DFT results

Task: estimate the harmonic transition-state theory on r2SCAN+rVV10//rev-vdW-DF2 result for the reaction Al(CH3CH(CH2)CH3)2(CH2CHCH2)* → Al(CH3CH(CH2)CH3)(CH2CHCH2)* + CH3CH(CH2)CH3* on Al/Co-terminated CoAl(110) (remark: the same calculation in rev-vdW-DF2 missed its lab check on barriers; the slab's lower magnetic state isn't used).
Answer: log10 of the backward rate constant in site⁻¹ s⁻¹ at 300 °C and unit coverages 5.3 and log10 of the reactive sticking coefficient at 300 °C 0.0

Q: What does B2GP-PLYP-D3(BJ)//ωB97X-D3(BJ) give for dissociative electron attachment to gas-phase MoF2Cl3 yielding F⁻ and MoFCl3 (remark: not checked against measurements)?
A: The 0 K thermochemical threshold energy is 0.20 eV.